aminated monoclinic HfO$_2$(001) with 3.8 × 10¹⁴ cm⁻² bridging NH$_2$ and 3.8 × 10¹⁴ cm⁻² bridging OH, surface Hf atom (bonded to 6 O, and to O of the adsorbate; 1.6 Å below the adsorbate-free surface's top heavy atom) beside reacted CO2 (turned into CH2NO2 (with NH2 from the slab, on Hf)), coverage 0.95 × 10¹⁴ cm⁻² | HSE06 ΔSCF on r²SCAN+rVV10 geometries (remark: its lab check passed, but had no case like this; the surface is metastable, as it has a lower form; other products may be lower; less sure for a transition metal in a compound) | core-level Hf 4f7/2 binding-energy shift (relative to the substrate's own line) 0.30 eV